DFT results

At the RPBE on r²SCAN geometries level, B substituting for Zr in amorphous Ni$_{50}$Zr$_{50}$ (averaged over the different sites) (remark: not checked against measurements; a learned potential made the glass; only 1 site gave a value; sites were chosen for an easy hop of the host's atom) shows an energy barrier for hopping into an adjacent Zr vacancy of 0.80 eV.